monoclinic PbGaTaO5 (C2/c, No. 15) was studied in r²SCAN, where its ΔHf equals -2.37 eV per atom.

LiCoBO3 (P-1) was studied in r²SCAN+U shifted to the HSE06 gap, where its refractive index (589 nm, 12° from c) equals 1.70, its n(589 nm) at 26° from the b axis equals 1.76 and its refractive index at 589 nm for light polarized at 22° to a equals 1.77.

cubic RhPtZnAl (F-43m, No. 216) was studied in r²SCAN, where its imaginary part of the interband dielectric function at 0.5 eV equals 28, its imaginary part of the interband dielectric function at 0.75 eV equals 25, its imaginary part of the interband dielectric function at 1 eV equals 20, its imaginary part of the interband dielectric function at 1.25 eV equals 17, its imaginary part of the interband dielectric function at 1.5 eV equals 16 and its imaginary part of the interband dielectric function at 2 eV equals 15.

monoclinic Sr4Au5Zn2 (P2/m, No. 10) was studied in r²SCAN, where its total DOS at the Fermi energy calculated with SOC equals 0.44 per eV per atom.

Within r²SCAN, orthorhombic TiSn2 (Fddd, No. 70) is found to have a position of the reflectivity dip of 410 nm and a reflectance R(λ_dip) of 48 %.

orthorhombic BaMgSnAs2 (Cmc21, No. 36) was studied in r²SCAN+rVV10, where its electron effective mass along a equals 0.15 mₑ, its electron effective mass me* along the b direction equals 1.3 mₑ and its electron effective mass along c equals 2.9 mₑ.

Within r²SCAN, tetragonal RhPt6Au (P4/mmm, No. 123) is found to have an imaginary part of the interband dielectric function at 0.5 eV of 104, an imaginary part of the interband dielectric function at 0.75 eV of 120, an imaginary part of the interband dielectric function at 1 eV of 76, an imaginary part of the interband dielectric function at 1.25 eV of 48, an imaginary part of the interband dielectric function at 1.5 eV of 33 and an imaginary part of the interband dielectric function at 2 eV of 23.

Within r²SCAN, monoclinic Y2Ir2Ga (C2/c, No. 15) is found to have an imaginary part of the interband dielectric function at 0.5 eV of 60, an imaginary part of the interband dielectric function at 0.75 eV of 40, an imaginary part of the interband dielectric function at 1 eV of 33, an imaginary part of the interband dielectric function at 1.25 eV of 27, an imaginary part of the interband dielectric function at 1.5 eV of 23 and an imaginary part of the interband dielectric function at 2 eV of 17.

rhombohedral Mg4Cu2Zn (R-3m, No. 166) was studied in r²SCAN, where its ρλ product along the least favorable axis equals 13.1 ×10⁻¹⁶ Ω m².

monoclinic Rb3KTh2Se6 (C2/m, No. 12) was studied in r²SCAN+rVV10, where its Rb 4p electron count per atom (filled states) equals 6.0, its centre of gravity of the occupied Rb 4p states with respect to the top of the valence band equals -10.49 eV, its K 3p electron count per atom (filled states) equals 6.0, its centre of gravity of the occupied K 3p states with respect to the top of the valence band equals -12.60 eV, its Th 6d electron count per atom (filled states) equals 2.3 and its Th 5f electron count per atom (filled states) equals 0.6.

Sc7Hf (Fm-3m) was studied in r²SCAN, where its volume equals 24.6 A^3/atom.

hexagonal Sc3PtCu2In3 (P-62m, No. 189) was studied in r²SCAN, where its total DOS at the Fermi energy calculated with SOC equals 0.51 per eV per atom.

Within r²SCAN, Mg3Rh8B6 (Fmmm) is found to have a C44 of 83.2 GPa, a C55 of 56.2 GPa and a C66 of 75.8 GPa.

monoclinic Sr2Sn(OH)8 (P21/c, No. 14) was studied in r²SCAN, where its computed energy gap equals 4.64 eV.

tetragonal Co2NiPd (P4/nmm, No. 129) was studied in r²SCAN, where its free-carrier plasma energy without interband screening equals 6.44 eV, its smallest principal Drude plasma energy ħω_p equals 5.53 eV, its −ε1/ε2 at 633 nm equals 0.63, its opaque-surface solar absorptance α_sol equals 27 %, its VLT (10 nm film) equals 19 % and its hyperbolic spectral bandwidth Δ(ħω) equals 0.00 eV.

tetragonal Ni2AuGa2 (P4/mbm, No. 127) was studied in r²SCAN, where its optical absorption per unit volume of a small spherical particle in water between 400 and 700 nm equals 14 μm²/μm³ and its optical absorption per unit volume of a small spherical particle in water between 700 and 1350 nm equals 7.3 μm²/μm³.